Simulation summary

VW6Mo (Cmmm) by r²SCAN (remark: metallic, and in good metals electrons carry most of the heat) → bulk/shear modulus ratio 2.09, speed of sound (longitudinal) 5.42 km s⁻¹, transverse acoustic velocity 2.93 km s⁻¹, average elastic wave velocity v_m 3.27 km s⁻¹, Debye temperature T_D 390 K, theoretical minimum κ_L 1.0 W m-1 K-1
rhombohedral BaY2Pt9 (R-3m, No. 166) by r²SCAN (remark: metallic, and in good metals electrons carry most of the heat) → bulk/shear modulus ratio 2.92, speed of sound (longitudinal) 4.05 km s⁻¹, transverse acoustic velocity 1.97 km s⁻¹, average elastic wave velocity v_m 2.21 km s⁻¹, Debye temperature T_D 247 K, theoretical minimum κ_L 0.63 W m-1 K-1